At the PBE level, orthorhombic TiOSe (Pmmn) shows a theoretical density of 4.15 g/cm^3, a decomposition energy ΔEd (compound minus competing phases) of 90 meV per atom and a cohesive energy per atom of 5.67 eV atom⁻¹. According to r²SCAN, ScMnH8 (I-4) (no spin) has a theoretical density of 2.54 g/cm^3 and a cohesive energy per atom of 2.74 eV atom⁻¹. According to HSE06, rhombohedral Mn2Ba3O8 (R-3m) has a calculated direct band gap of 3.55 eV. According to r²SCAN, hexagonal CdPdSm (P-62m) (remark: 4f levels left out) has a calculated VBM–CBM gap of 0.00 eV.